{"compound": "TaNF", "space_group": "I4/mmm", "method": "DFT (r2SCAN)", "formation energy [eV atom⁻¹]": -2.1}
{"compound": "BaSi3P4Se", "space_group": "I212121", "method": "r²SCAN+rVV10", "formation energy [eV atom⁻¹]": -0.5}
{"compound": "CuTeCl", "space_group": "P4122", "method": "r²SCAN+rVV10", "formation energy [eV atom⁻¹]": -0.4}
{"compound": "W4CoB3", "space_group": "I4/mcm", "method": "DFT (r2SCAN)", "formation energy [eV atom⁻¹]": -0.3}
{"compound": "NaFe2O4", "space_group": "P21/m", "method": "DFT (r2SCAN)", "formation energy [eV atom⁻¹]": -1.6}
{"compound": "SCl4", "space_group": "I-43m", "method": "r²SCAN+D4", "formation energy [eV atom⁻¹]": -0.3}
{"compound": "Cs2NiSe2", "space_group": "P-1", "method": "r²SCAN+rVV10", "formation energy [eV atom⁻¹]": -1.0}
{"compound": "Fe2NiAl", "space_group": "P42/mmc", "method": "DFT-PBE", "formation energy [eV atom⁻¹]": -0.3}